First-principles data

CdInSSb(11-20) [R3m], 6.6 Å thick by DFT-r2SCAN → average nearest-neighbor distance 2.589 Å, slab thickness between the outermost nuclei 5.254 Å, minimum distance between any two atoms 2.466 Å
As2HfS2Zr [Imm2] by DFT-PBEsol (remark: without LO-TO splitting) → top zone-centre optical mode 319 1/cm
MoWRu4Ni4 [Amm2] by MS2 (remark: doubtful: it includes the strain energy of another functional's geometry) → MoRu2Ni2–WRu2Ni2 mixing energy (I4mm endmembers as reference) -0.016 meV/atom
Hf2O6PbSr [Cm] by DFT (LDA) (remark: doubtful: it includes the strain energy of another functional's geometry) → heat of formation -3.21 eV per atom
ordered GaP0.5As0.5 [Pmc21], neutral Ga vacancy (V_{Ga}) (site 3 of 4), 32 atoms per supercell, pure elements as reference by DFT-r2SCAN → defect formation energy 3.82 eV
B2IrLa2N2Rh(001) [P-4m2], 15.0 Å thick by rev-vdW-DF2 → vacuum work function 2.41 eV
Heusler Rh2CuSn [Fm-3m], Ru substituting for Rh, 1 in 16 by PET-OMat-S (machine-learned potential) → substitution energy 0.96 eV
Mg3Pb3S4Se2 [C2], neutral Mg vacancy (V_{Mg}) (next to 2 S and 2 Se), calculated in a cell of 36 atoms by rMGGAC → calculated width of the largest electronic gap close to EF 1.528 eV, calculated E_LUMO − E_HOMO 0.000 eV